When the third intermediate in the aqueous cleavage of the Si-N bond of Si(NHSiH3)(NH2)2-NH2 (a cluster model of silicon nitride) by OH⁻ with N(CH3)4⁺ (3 further explicit waters, etchant at 1 mol/L, its parts already together, associative path; at this point: adduct) is calculated with B3LYP-D4/C-PCM, the internuclear distance of the scissile Si–N bond to the leaving group is 2.057 angstrom, the interatomic distance between Si and O in the new bond is 1.757 angstrom and the entering group–reaction centre–leaving group bond angle is 177 °.
We ran B3LYP-D4/C-PCM on TS2 of aqueous HF2⁻/NH4⁺ etching of the Si-N bond in SiH(OH)2-NHSiH3, a silicon nitride cluster (3 further explicit waters, etchant at 1 mol/L, its parts already together, associative path; at this point: H transfer) and found that its internuclear distance of the scissile Si–N bond to the leaving group is 1.819 angstrom and its imag. freq. (abs. value) is 964 cm-1.
When the first intermediate in the aqueous cleavage of the Si-N bond of Si(OSi(OH)3)(OH)2-NHSiH3 (a cluster model of nitride with silica on it) by water (helped by NH3) (3 further explicit waters, etchant at 1 mol/L, associative path; at this point: adduct) is calculated with B3LYP-D4/C-PCM, the internuclear distance of the scissile Si–N bond to the leaving group is 1.741 angstrom.
When the transition state of the gas-phase silylation Rh(Me-amd)(CO)2 + Si2H6 → Rh(SiH3)(CO)2 + SiH3N(C(CH3)(NCH3))(CH3) (singlet path, step 2 of 2; Me-amd: N,N'-dimethylacetamidinate) is calculated with ωB97X-D3(BJ), the Si–N distance (bond formed in the reaction) is 1.89 angstrom and the MBO(Si–N) for the bond formed during the reaction is 0.69.
When intermediate no. 3 in the aqueous H3PO4 reaction that cleaves the Si-N bond of SiF3-NHSiH3, a silicon-nitride cluster model (4 further explicit waters, etchant at 1 mol/L, associative path; at this point: adduct) is calculated with B3LYP-D4/C-PCM, the internuclear distance of the scissile Si–N bond to the leaving group is 1.939 angstrom.
We ran B3LYP-D4/C-PCM on the intermediate in the aqueous cleavage of the Si-N bond of Si(NHSiH3)2(OH)-NHSiH3 (a cluster model of silicon nitride) by water (helped by acetic acid) (3 further explicit waters, etchant at 1 mol/L, associative path; at this point: adduct) and found that its internuclear distance of the scissile Si–N bond to the leaving group is 2.063 angstrom.
We ran B3LYP-D4/C-PCM on intermediate IM2 in the Si-N bond-breaking reaction of OH⁻(aq) with the SiCN model cluster SiF3-NHCH3 (3 further explicit waters, etchant at 1 mol/L, associative path; at this point: adduct) and found that its internuclear distance of the scissile Si–N bond to the leaving group is 1.733 angstrom, its interatomic distance between Si and O in the new bond is 1.687 angstrom and its entering group–reaction centre–leaving group bond angle is 124 °.
We ran B3LYP-D4/C-PCM on the third transition state in the aqueous cleavage of the Si-N bond of Si(NH2)3-NHBH2 (a cluster model of SiBN) by water (helped by H3PO4) (3 further explicit waters, etchant at 1 mol/L, associative path; at this point: H transfer) and found that its internuclear distance of the scissile Si–N bond to the leaving group is 1.752 angstrom and its imag. freq. (abs. value) is 878 cm-1.